Computed values

cluster of 6 Cu atoms on Si(111) with each top Si atom bonded to one CH3, lowest form found, unreacted with the surface by HSE06+D3(BJ)//r2SCAN+rVV10 (remark: the same calculation in r2SCAN+rVV10 missed its lab check; an atom lies within the surface; includes the cost of raising sunken adatoms to the surface) => binding energy per atom relative to isolated adatoms (positive = bound) 0.01 eV
3-atom Ru cluster on TiN(111), with a full layer of O in the places of the next N, and H on one O in three, lowest form found, unreacted with the surface by r2SCAN+rVV10 (remark: this method missed its lab check; rests on an intact structure that is metastable against reacting with the surface; an idealized termination) => binding energy per atom relative to isolated adatoms (positive = bound) 1.38 eV, adatom detachment energy (one atom, final state an isolated adatom) 2.59 eV, formation energy per metal atom (reference: bulk metal) 3.58 eV, Eb = (E_slab + n E_atom − E_cluster/slab)/n 3.09 eV